Computed values

[WC] trigonal NaRhS2(11-20) (P-3m1), 10.8 Å film: electron affinity = 4.33 eV
[r²SCAN+D4] monoclinic LiInSi2O6(001) (C2/c), 7.6 Å film: electron affinity = 4.11 eV